Computed values

Calculations on Al on the Ge site in orthorhombic CaGe<sub>2</sub>O<sub>5</sub> (4e site, x = 0, y = 0, z = 0.25, in the growth limit that most favours the defect) with r²SCAN with HSE06 band edges (remark: further charges may be stable) yield a formation energy (E<sub>F</sub> = E<sub>g</sub>/2) of 0.89 eV.
Calculations on Eu on Ge's site in Ge4Se3S (space group P-1) (site 2i at 0.24 0.87 0.38, in the growth that favours it most) with r²SCAN+rVV10 with HSE06 band edges yield a formation energy (E<sub>F</sub> = E<sub>g</sub>/2) of 0.52 eV.